Calculated properties

Compound	Space group	System	Method	Result
MoSeTe	-	nanosheet, biaxial in-plane strain ε = +2.4%	DFT (LDA)	energy relative to the unstrained structure 13.79 meV atom⁻¹; avg. in-plane σ2D (tension > 0) 2.859 N/m
Li3AgF4	R-3m	-	SevenNet-l3i5+D3(BJ) (machine-learned potential)	K0 75 GPa
In3GaTe4	-	sheet, +3% biaxial strain in its plane	BLYP	CBM effective mass 0.14 m_0
Sc2InAlN4	P4/mmm	-	GW (G₀W₀@PBEsol)	theoretical Eg^dir 1.918 eV